Calculated properties

Compound; Case; Method; Remark; Result
Ga-Zn-O in the amorphous phase (Ga:Zn at. ratio 1:1); "Zn atom (bonded to 4 O; 3.61 Å from the defect) at interstitial H (charge -1; as H on metal; nearest metals Zn at 1.7 Å, Zn at 1.8 Å, Zn at 2.3 Å, Zn at 2.4 Å and Zn at 2.7 Å)"; r2SCAN; "such values missed their lab check; a learned potential made the glass; usually not the lowest form at this charge; includes a lasting rearrangement of the glass"; "quadrupole coupling C_Q of ⁶⁷Zn -18.7 MHz; field-gradient asymmetry η 0.71"
amorphous In-Ga-Zn oxide (In:Ga:Zn = 1:1:4); "Zn atom (bonded to 4 O; 3.02 Å from the defect) at an O vacancy (charge 0; the missing O was bonded to 4 Zn; nearest metals Zn at 1.6 Å, Zn at 1.9 Å, Zn at 1.9 Å, Zn at 3.0 Å and In at 3.6 Å)"; LAK on r²SCAN geometries; "such values missed their lab check; a learned potential made the glass"; quadrupole coupling C_Q of ⁶⁷Zn 30.9 MHz
amorphous In-Ga-Zn-O (In:Ga:Zn = 1:2:1); "Zn atom (bonded to 4 O; 2.90 Å from the defect) at interstitial H (charge +1; as a hydroxyl; nearest metals Zn at 2.4 Å, Ga at 2.5 Å, In at 2.7 Å, Zn at 2.8 Å and Zn at 2.9 Å)"; HSE06 on r²SCAN geometries; "such values missed their lab check; a learned potential made the glass"; quadrupole coupling C_Q of ⁶⁷Zn -25.3 MHz
amorphous In-Ga-Zn-O (In:Ga:Zn = 1:3:6); "Zn atom (bonded to 4 O and 1 H; to 4 O without the defect; 1.83 Å from the defect) at interstitial H (charge -1; as H on metal; nearest metals Zn at 1.6 Å, Zn at 1.8 Å, Ga at 2.5 Å, Zn at 3.1 Å and Zn at 3.3 Å)"; r2SCAN; "such values missed their lab check; a learned potential made the glass; usually not the lowest form at this charge; the sign means little, as η is near 1"; "quadrupole coupling C_Q of ⁶⁷Zn -11.3 MHz; field-gradient asymmetry η 0.96"
amorphous Ga-Zn oxide (Ga:Zn = 1:5); "Zn atom (neighbours O at 1.93, 1.95 and 1.97 Å; H at 1.69 Å; nearest metal Zn at 2.63 Å; 1.69 Å from the defect) at interstitial H (charge -1; as H on metal; nearest metals Zn at 1.7 Å, Zn at 2.0 Å, Zn at 2.4 Å, Zn at 2.5 Å and Zn at 2.9 Å)"; LAK on r²SCAN geometries; "such values missed their lab check; a learned potential made the glass; usually not the lowest form at this charge"; "quadrupole coupling C_Q of ⁶⁷Zn -5.8 MHz; field-gradient asymmetry η 0.81"
amorphous In-Zn oxide (In:Zn = 2:1); "Zn atom (bonded to 4 O; 3.88 Å from the defect) at interstitial H (charge -1; as H on metal; nearest metals In at 1.9 Å, In at 2.0 Å, In at 2.2 Å, In at 3.0 Å and Zn at 3.3 Å)"; HSE06 on r²SCAN geometries; "such values missed their lab check; a learned potential made the glass; usually not the lowest form at this charge; includes a lasting rearrangement of the glass"; quadrupole coupling C_Q of ⁶⁷Zn 32.7 MHz
Ga-Zn-O in the amorphous phase (Ga:Zn at. ratio 1:2); "Zn atom (bonded to 4 O; 3.74 Å from the defect) at interstitial H (charge -1; as H on metal; nearest metals Zn at 1.7 Å, Ga at 1.7 Å, Zn at 2.7 Å, Zn at 3.0 Å and Zn at 3.1 Å)"; LAK on r²SCAN geometries; "such values missed their lab check; a learned potential made the glass; usually not the lowest form at this charge"; quadrupole coupling C_Q of ⁶⁷Zn 32.5 MHz
amorphous In-Ga-Zn oxide (In:Ga:Zn = 2:1:2); "Zn atom (bonded to 4 O; 3.02 Å from the defect) at interstitial H (charge -1; as H on metal; nearest metals Ga at 1.7 Å, In at 1.8 Å, Zn at 3.0 Å, In at 3.0 Å and Zn at 3.1 Å)"; r2SCAN; "such values missed their lab check; a learned potential made the glass; usually not the lowest form at this charge; includes a lasting rearrangement of the glass"; "quadrupole coupling C_Q of ⁶⁷Zn 15.2 MHz; field-gradient asymmetry η 0.71"
amorphous In-Ga-Zn-O (In:Ga:Zn = 1:4:1); Zn atom (bonded to 4 O at 1.87 to 2.26 Å), quenched, defect-free, sample ID 4; r2SCAN; "such values missed their lab check; a learned potential made the glass"; "quadrupole coupling C_Q of ⁶⁷Zn -37.4 MHz; field-gradient asymmetry η 0.82"
In-Zn-O in the amorphous phase (In:Zn at. ratio 1:1); "Zn atom (neighbours O at 1.90, 1.94, 2.03 and 2.18 Å; nearest metal In at 2.77 Å; 2.93 Å from the defect) at interstitial H (charge +1; as a hydroxyl; nearest metals Zn at 2.5 Å, Zn at 2.5 Å, Zn at 2.5 Å, In at 2.7 Å and In at 2.8 Å)"; r2SCAN; "such values missed their lab check; a learned potential made the glass; includes a lasting rearrangement of the glass"; "quadrupole coupling C_Q of ⁶⁷Zn 32.3 MHz; field-gradient asymmetry η 0.69"
amorphous In-Ga-Zn oxide (In:Ga:Zn = 1:1:2); Zn atom (bonded to 4 O at 1.82 to 2.08 Å), defect-free, quenched sample 8; HSE06 on r²SCAN geometries; "such values missed their lab check; a learned potential made the glass"; quadrupole coupling C_Q of ⁶⁷Zn -25.8 MHz
amorphous In-Ga-Zn-O (In:Ga:Zn = 3:1:1); "Zn atom (bonded to 4 O; 2.69 Å from the defect) at interstitial H (charge -1; as a hydroxyl; nearest metals Zn at 2.4 Å, Zn at 2.7 Å, In at 2.7 Å, In at 2.9 Å and In at 2.9 Å)"; r2SCAN; "such values missed their lab check; a learned potential made the glass; metals trap two of the electrons, and in HSE06 such forms are almost never as stable as charge +1; includes a lasting rearrangement of the glass"; "quadrupole coupling C_Q of ⁶⁷Zn -15.1 MHz; field-gradient asymmetry η 0.17"
amorphous In-Zn oxide (In:Zn = 1:5); "Zn atom (bonded to 4 O; 2.52 Å from the defect) at interstitial H (charge -1; as a hydroxyl; nearest metals Zn at 2.5 Å, Zn at 2.5 Å, Zn at 2.5 Å, Zn at 2.6 Å and Zn at 3.1 Å)"; r2SCAN; "such values missed their lab check; a learned potential made the glass; it may ionize in a larger cell; metals trap two of the electrons, and in HSE06 such forms are almost never as stable as charge +1"; "quadrupole coupling C_Q of ⁶⁷Zn -20.0 MHz; field-gradient asymmetry η 0.80"
amorphous In-Ga-Zn oxide (In:Ga:Zn = 5:1:3); "Zn atom (bonded to 4 O; 2.18 Å from the defect) at an O vacancy (charge +2; the missing O was bonded to 3 In and 1 Zn; nearest metals Zn at 2.2 Å, In at 2.4 Å, In at 2.5 Å, In at 2.6 Å and In at 3.0 Å)"; HSE06 on r²SCAN geometries; "such values missed their lab check; a learned potential made the glass"; quadrupole coupling C_Q of ⁶⁷Zn 44.4 MHz
In-Zn-O in the amorphous phase (In:Zn at. ratio 1:2); "Zn atom (bonded to 4 O; to 5 O without the defect; 2.35 Å from the defect) at interstitial H (charge +1; as a hydroxyl; nearest metals Zn at 2.3 Å, In at 2.5 Å, In at 2.6 Å, In at 2.8 Å and In at 2.9 Å)"; HSE06 on r²SCAN geometries; "such values missed their lab check; a learned potential made the glass"; quadrupole coupling C_Q of ⁶⁷Zn 19.1 MHz
In-Zn-O in the amorphous phase (In:Zn at. ratio 1:3); Zn atom (bonded to 4 O at 1.94 to 2.05 Å), quenched, defect-free, sample ID 7; HSE06 on r²SCAN geometries; "such values missed their lab check; a learned potential made the glass; the sign means little, as η is near 1"; quadrupole coupling C_Q of ⁶⁷Zn -16.4 MHz